First-principles data

crystal, case, functional, remark, result
Si4O5N2 in the amorphous state, "reaction Si-N + HCl → Si-Cl + H-N of one molecule with one Si-N bond, at one 1.71 Å bond picked as typical, with the attacked Si bonded to 1 O and 3 N, and the leaving N to 3 Si at angles of 113° and 119° to the bond, at the transition state", r2SCAN+rVV10, a learned potential made the glass; the highest of 2 saddles; the attacked bond doesn't fully break, Bader charge of the attacked Si 3.13 e; Bader charge of the leaving N -2.16 e; Bader charge of the molecule's Cl -0.66 e; Bader charge of the transferred H 0.46 e
P2O5-SiO2 glass with an atomic ratio Si:P of 8:1 (model composition Si32P4O74), "reaction Si-O + CH3OH → Si-OCH3 + H-O of one molecule with one Si-O bond, at one 1.61 Å bond picked as typical, with the attacked Si bonded to 4 O, and the leaving O to 2 Si at an angle of 162° to the bond, at the transition state", r2SCAN+rVV10, the glass is a bond-switching model, Bader charge of the attacked Si 3.26 e; Bader charge of the leaving O -1.50 e; Bader charge of the molecule's O -1.36 e; Bader charge of the transferred H 0.65 e
organosilicate glass (SiCOH) with CH2 as a quarter of its bridges (modelled as Si32C16O48H32), "reaction Si-C + HBr → Si-Br + H-C of one molecule with one Si-C bond, at one 1.85 Å bond picked as typical, with the attacked Si bonded to 2 O and 2 C, and the leaving C to 2 H and 2 Si at angles of 110°, 110° and 111° to the bond, before the molecule comes", r2SCAN+rVV10, the glass is a bond-switching model, Bader charge of the attacked Si 3.03 e; Bader charge of the leaving C -1.45 e
Si42C10O64 model of amorphous silicon oxycarbide containing 9 at.% carbon and no hydrogen, "reaction Si-O + CH3OH → Si-OCH3 + H-O of one molecule with one Si-O bond, at one 1.63 Å bond picked as typical, with the attacked Si bonded to 4 O, and the leaving O to 2 Si at an angle of 134° to the bond, in the product", r2SCAN+rVV10, the glass is a bond-switching model, Bader charge of the attacked Si 3.26 e; Bader charge of the leaving O -1.50 e; Bader charge of the molecule's O -1.39 e; Bader charge of the transferred H 0.68 e
B- and P-doped silica glass with B:P:Si = 3:2:14 (simulated as Si28B6P4O75), "reaction Si-O + HBr → Si-Br + H-O of one molecule with one Si-O bond, at one 1.6 Å bond picked for a low product, with the attacked Si bonded to 4 O, and the leaving O to 1 B and 1 Si at an angle of 140° to the bond, at the transition state", r2SCAN+rVV10, the glass is a bond-switching model, Bader charge of the attacked Si 3.14 e; Bader charge of the leaving O -1.51 e; Bader charge of the molecule's Br -0.62 e; Bader charge of the transferred H 0.64 e
HfSiO4 in the amorphous state, "reaction Si-O + H2S → Si-SH + H-O of one molecule with one Si-O bond, at one 1.6 Å bond picked for a low transition state, with the attacked Si bonded to 4 O, and the leaving O to 2 Si at an angle of 130° to the bond, before the molecule comes", r2SCAN+rVV10, a learned potential made the glass, Bader charge of the attacked Si 3.25 e; Bader charge of the leaving O -1.63 e
"SiBCN (amorphous, 8 at% H, model formula Si28B24N54C8H10)", "reaction Si-C + CH3OH → Si-OCH3 + H-C of one molecule with one Si-C bond, at one 1.82 Å bond picked for a low transition state, with the attacked Si bonded to 3 N and 1 C, and the leaving C to 1 B and 2 Si at angles of 106° and 133° to the bond, in the product", r2SCAN+rVV10, the glass is a bond-switching model; other bonds change too; the attacked bond doesn't fully break, Bader charge of the attacked Si 3.08 e; Bader charge of the leaving C -2.02 e; Bader charge of the molecule's O -1.35 e; Bader charge of the transferred H 0.07 e
a-Si:H supercell of composition H12Si108 (hydrogen atomic fraction 10%), "reaction Si-H + CH3OH → Si-OCH3 + H2 of one molecule with one Si-H bond, at one 1.5 Å bond picked for a low transition state, with the attacked Si bonded to H at 1.50, Si at 2.35, Si at 2.45 and Si at 2.49 Å, and the leaving H to 1 Si, with the molecule beside it, before it reacts", r2SCAN+rVV10, a learned potential made the glass, Bader charge of the attacked Si 0.62 e; Bader charge of the leaving H -0.62 e; Bader charge of the molecule's O -1.18 e; Bader charge of the transferred H 0.60 e
a-SiC:H with 42 at.% H (modeled as Si40C44H60), "reaction Si-C + HBr → Si-Br + H-C of one molecule with one Si-C bond, at one 1.89 Å bond picked for a low product, with the attacked Si bonded to 4 C, and the leaving C to 1 H and 3 Si at angles of 84°, 113° and 116° to the bond, before the molecule comes", r2SCAN+rVV10, the glass is a bond-switching model, Bader charge of the attacked Si 2.78 e; Bader charge of the leaving C -2.03 e
amorphous La2Si2O7, "reaction Si-O + HBr → Si-Br + H-O of one molecule with one Si-O bond, at one 1.61 Å bond picked for a low transition state, with the attacked Si bonded to 4 O, and the leaving O to 1 Si and 2 La at angles of 97° and 113° to the bond, in the product", r2SCAN+rVV10, a learned potential made the glass; other bonds change too; the molecule splits at another bond first; the attacked bond doesn't fully break, Bader charge of the attacked Si 3.20 e; Bader charge of the leaving O -1.48 e; Bader charge of the molecule's Br -0.71 e; Bader charge of the transferred H 0.67 e
borosilicate glass with four B to 15 Si (modelled as Si30B8O72), "reaction Si-O + HCl → Si-Cl + H-O of one molecule with one Si-O bond, at one 1.62 Å bond picked as typical, with the attacked Si bonded to 4 O, and the leaving O to 2 Si at an angle of 151° to the bond, at the transition state", r2SCAN+rVV10, the glass is a bond-switching model, Bader charge of the attacked Si 3.21 e; Bader charge of the leaving O -1.55 e; Bader charge of the molecule's Cl -0.69 e; Bader charge of the transferred H 0.63 e
Si22C22O33H66 model of organosilicate glass (SiCOH) with a methyl-to-silicon ratio of 1, "reaction Si-CH3 + H2S → Si-SH + CH4 of one molecule with one Si-CH3 bond, at one 1.85 Å bond picked for a low transition state, with the attacked Si bonded to 2 O and 2 C, and the leaving C to 3 H and 1 Si at angles of 111°, 111° and 113° to the bond, in the product", r2SCAN+rVV10, the glass is a bond-switching model, Bader charge of the attacked Si 3.02 e; Bader charge of the molecule's S -0.67 e
"hydrogenated silicon-rich silicon nitride (SRN, a-SiN:H, H atomic fraction 13%) represented by Si52N56H16", "reaction Si-Si + NH3 → Si-NH2 + H-Si of one molecule with one Si-Si bond, at one 2.43 Å bond picked for a low transition state, with the attacked Si bonded to 3 N and 1 Si, and the leaving Si to 1 H, 2 N and 1 Si at angles of 106°, 110° and 117° to the bond, at the transition state", r2SCAN+rVV10, the glass is a bond-switching model; other bonds change too; the highest of 2 saddles; leaves out any barrier to the bond's final parting; a higher saddle may lie on the way, Bader charge of the attacked Si 1.93 e; Bader charge of the leaving Si 2.92 e; Bader charge of the molecule's N -1.48 e; Bader charge of the transferred H 0.32 e